Computed values

| crystal | symmetry | case | theory | remark | surface energy per unit area [J/m2] | lab value |
|---|---|---|---|---|---|---|
| (001)-oriented bcc Mo surface | - | film thickness 7.8 Å | RPBE | doubtful: it includes the strain energy of another functional's geometry | 3.20 | Mo (bcc, Im-3m): mean surface energy = 2.2 J/m² |
| (001)-oriented cubic Al surface | Fm-3m | film thickness 4.0 Å | PBE | - | 1.02 | Al (Fm-3m): mean surface energy = 1.08 J/m² (polycrystal) |
| (100)-oriented tetragonal LaSi2NbO8 surface | I-4m2 | film thickness 6.9 Å | PBE | doubtful: it includes the strain energy of another functional's geometry | 0.34 | - |
| D023 HfAl3 | I4/mmm | (100) surface, 7.9 Å film | PBE | doubtful: it includes the strain energy of another functional's geometry | 1.69 | - |